DFT results

## monoclinic Y₂GeSiO₇ (space group Cm, monoclinic), -0.75% biaxial strain in the (010) plane
LAK results
theoretical smallest direct gap: 4.991 eV